DFT results

Formula; Symmetry; Method; Result
Ir5 Ni1 Zr6; No. 71; DFT (r2SCAN); "CIELAB lightness L* 73; CIELAB a* 4; b* value 3; metric chroma C*_ab 5"
Nb5In2; C2/m; DFT (r2SCAN); "modulus of elasticity in shear 54.3 GPa; Young's modulus E 145 GPa; Poisson ratio 0.34; calculated density 8.66 g/cc; B 151 GPa; elastic anisotropy (universal index) 0.98"